DFT results

An O atom (bonded to 2 In and 1 Ga; 2.96 Å from the defect) at an O vacancy holding one H (charge -1; as H on metal; the missing O was bonded to 1 In and 2 Ga; nearest metals Ga at 1.3 Å, Ga at 2.0 Å, In at 2.2 Å, Ga at 3.5 Å and Ga at 3.6 Å) in amorphous In-Ga-O with In:Ga = 1:5 was studied in LAK on r2SCAN geometries (remark: such values missed their lab check; a learned potential made the glass; metals trap two of the electrons, and in HSE06 such forms are almost never as stable as charge +1), where its ¹⁷O quadrupolar coupling constant C_Q equals 5.16 MHz. Within r²SCAN, an O atom (bonded to 1 In and 3 Zn; 3.63 Å from the defect) at an O vacancy with one H 2.7 Å away (charge -1; as H on metal; the missing O was bonded to 3 In and 1 Zn; the metals nearest to the vacant site are In at 1.5 Å, In at 2.1 Å, Zn at 2.2 Å, In at 2.4 Å and In at 3.7 Å) in amorphous In-Zn-O with In:Zn = 2:1 (remark: such values missed their lab check; a learned potential made the glass; it may ionize in a larger cell; metals trap two of the electrons, and in HSE06 such forms are almost never as stable as charge +1) is found to have a ¹⁷O quadrupolar coupling constant C_Q of 2.47 MHz and an electric field gradient asymmetry parameter of 0.26. Within HSE06 on r2SCAN geometries, an O atom (bonded to 3 In; 2.67 Å from the defect) at interstitial H (charge -1; as H on metal; nearest metals In at 1.9 Å, In at 2.0 Å, In at 3.0 Å, Zn at 3.5 Å and Zn at 3.6 Å) in a-In–Ga–Zn–O with cation ratio In:Ga:Zn = 2:1:3 (remark: such values missed their lab check; a learned potential made the glass; usually not the lowest form at this charge; includes a lasting rearrangement of the glass) is found to have a ¹⁷O quadrupolar coupling constant C_Q of 5.65 MHz. Within LAK on r2SCAN geometries, an O atom (bonded to 2 In and 2 Ga; 3.43 Å from the defect) at an O vacancy (charge +2; the missing O was bonded to 2 In and 1 Ga; nearest metals In at 2.2 Å, In at 2.2 Å, Ga at 2.9 Å, In at 3.1 Å and Ga at 3.2 Å) in amorphous In-Ga-O with In:Ga = 2:1 (remark: such values missed their lab check; a learned potential made the glass; the sign means little, as η is near 1) is found to have a ¹⁷O quadrupolar coupling constant C_Q of 1.71 MHz.